Calculated properties

Formula & Symmetry & System & Method & Remark & Result \\
\hline
Mo & Im-3m & ordered alloy with Sn on 1 of 16 Mo sites, neutral Mo15Sn cell of symmetry Pm-3m, in tension along [100], other stresses relaxed & RPBE & not checked against measurements; earlier instabilities weren't tested & ideal tensile strength (first peak of the true stress) 20.6 GPa; engineering tensile strain at the peak stress 12.5 %; change in the ideal tensile strength from the pure host's -24.9 % \\
ruthenium & No. 194 & ordered alloy formed by replacing 1 out of every 16 Ru atoms with Si, Ru15Si (P-6m2), uncharged cell, stretched in the [0001] direction with all other strains free to relax & RPBE & not checked against measurements; earlier instabilities weren't tested; the pure host has one before its peak & ideal tensile strength (first peak of the true stress) 32.4 GPa; engineering tensile strain at the peak stress 11.3 %; change in the ideal tensile strength from the pure host's -18.6 % \\
silicon carbide & No. 216 & [100] tensile test at a constant confining pressure of 8 GPa, other stresses relaxed, stress and strain measured from the hydrostatically compressed state & HSE06 on r2SCAN geometries & not checked against measurements & ideal tensile strength (estimated at r2SCAN's peak strain) 118.1 GPa \\
Σ19 (331)[1-10] symmetric tilt grain boundary in fcc Ir & - & tension normal to the boundary at 0 K, lateral lattice fixed, 28-site bicrystal, minimum width 2.7 Å, boundary spacing 13 Å, 450 eV cutoff & RPBE & not checked against measurements; usually a few % past an instability & ideal tensile strength (the highest normal stress) 30.3 GPa \\
silica & No. 92 & α-cristobalite structure, tension along [100] under uniaxial stress & HSE06 on r2SCAN geometries & the same calculation in r2SCAN missed its lab check & ideal tensile strength (estimated at r2SCAN's peak strain) 50.8 GPa \\
Ru substituting for Cu at the Σ5 (310)[001] symmetric tilt grain boundary in fcc Cu & - & one Ru atom per 0.20 nm² of boundary, pulled along its normal at 0 K with the lateral lattice held, 40-site bicrystal 3.6 Å across at its narrowest with boundaries 12 Å apart & DFT-PBEsol & not checked against measurements; usually a few % past an instability & ideal tensile strength (the highest normal stress) 21.5 GPa \\
titanium nitride & No. 225 & ordered alloy formed by replacing 1 out of every 8 Ti atoms with Co, neutral Ti7CoN8 cell of symmetry Fm-3m, in tension along [100], other stresses relaxed & RPBE & not checked against measurements; earlier instabilities weren't tested; the pure host has one before its peak & ideal tensile strength (first peak of the true stress) 25.9 GPa; engineering tensile strain at the peak stress 15 %; change in the ideal tensile strength from the pure host's -8.7 % \\
trinickel silicide & No. 221 & Cu3Au-type (L1_2), tensile loading in the [110] direction, zero transverse and shear stresses & DFT-PBEsol & the same calculation in r2SCAN missed its lab check; in r2SCAN an instability sets in before the peak & ideal tensile strength (first peak of the true stress) 15.4 GPa \\
Mo3Si & Pm-3n & Cr3Si-type structure, in tension along [111], other stresses relaxed & DFT-r2SCAN & this method missed its lab check & ideal tensile strength (first peak of the true stress) 32.8 GPa; ratio of the ideal strength to the Young's modulus 0.105 \\